We ran a search for hops corrected in HSE06 (with a learned potential, which alone relaxed some or all structures) on rhombohedral barium hexafluorogermanate (space group No. 166) and found that its migration barrier for F by vacancies in all three directions, by HSE06 is 0.844 eV.